Formula	System	Method	Remark	Result
Al₂O₃ on (0001) Al₀.₂₅Ga₀.₇₅N	Al atom (bonded to 1 O at 1.77 Å, 1 F at 1.79 Å and 2 N at 1.86 to 1.89 Å; bonded to the added F; 0.6 Å into the Al0.25Ga0.75N from the interface at the Ga face (0001) of Al0.25Ga0.75N) at an N vacancy with added F (charge 0; 0.6 Å into the Al0.25Ga0.75N from the interface at the Ga face (0001) of Al0.25Ga0.75N) in a stack	r2SCAN ΔSCF on HSE06 geometries	atoms' shifts narrowly missed their lab check; one small model of the interface; the glass has partly ordered; the frozen core made Al's shifts 12% off in test molecules	change in the same atom's Al 2p binding energy on introducing the defect 0.74 eV
amorphous Al₂O₃ film on amorphous In₃GaZn₂O₈	Al atom (bonded to 4 O at 1.72 to 1.85 Å; 2.2 Å from the defect's centre; 2.2 Å into the amorphous Al2O3 from the interface) at an O vacancy (charge +2; 2.1 Å into the amorphous Al2O3 from the interface) in a stack	r2SCAN ΔSCF on HSE06 geometries	atoms' shifts narrowly missed their lab check; one small model of the interface; includes a wider rearrangement of the stack; atoms move off their sites; the frozen core made Al's shifts 12% off in test molecules	Al 2p XPS peak shift toward higher binding energy from the average position inside the amorphous Al₂O₃ before the defect is introduced 0.77 eV